Calculated properties

Formula  Case  Method  Remark  Result
near-interface Ga dangling bond backed by three N, SiO₂ on the polar faces of Al₀.₂₅Ga₀.₇₅N  0.6 Å into the Al0.25Ga0.75N from interface 1, the metal face, (0001), of Al0.25Ga0.75N against SiO2, total charge 0, reaction: among the atoms of Ga• + HF, a step that breaks F-H and forms Al-F and O-H  RPBE  one path at one site in one model; an end point may not be fully relaxed; the path dips below its end; not checked against measurements  reaction energy (final less initial state) -0.88 eV
a-InZnO (In:Zn = 1:2)  O atom (bonded to 2 In and 1 Zn; 3.76 Å from the defect) at an O vacancy holding two H (charge 0; as two H on metals; the missing O was bonded to 2 In and 2 Zn; nearest metals In at 2.1 Å, Zn at 2.2 Å, Zn at 2.4 Å, In at 2.8 Å and Zn at 3.0 Å)  r²SCAN  such values missed their lab check; a learned potential made the glass; includes a lasting rearrangement of the glass  quadrupole coupling C_Q of ¹⁷O 3.29 MHz; field-gradient asymmetry η 0.77
gaseous Ta(iPr)F4  name: tetrafluoro(isopropyl)tantalum  G0W0@ωB97X-D3(BJ)//ωB97X-D3(BJ)  not checked against measurements  binding energy of occupied level 13 (counted from the highest, with levels of like energy grouped) 16.9 eV; binding energy of occupied level 14 (counted from the highest, with levels of like energy grouped) 17.0 eV; binding energy of occupied level 15 (counted from the highest, with levels of like energy grouped) 17.4 eV; binding energy of occupied level 16 (counted from the highest, with levels of like energy grouped) 19.8 eV; binding energy of occupied level 17 (counted from the highest, with levels of like energy grouped) 23.0 eV; binding energy of occupied level 18 (counted from the highest, with levels of like energy grouped) 25.4 eV
gaseous TaCl4(NHtBu)  name: (tert-butylamido)tetrachlorotantalum  binary-encounter-Bethe (BEB) theory on G0W0 levels//ωB97X-D3(BJ)  not checked against measurements  total electron-impact ionization cross section at 100 eV 30.8 Å²; total electron-impact ionization cross section at 200 eV 24.0 Å²; total electron-impact ionization cross section at 500 eV 13.9 Å²; total electron-impact ionization cross section at 1000 eV 8.37 Å²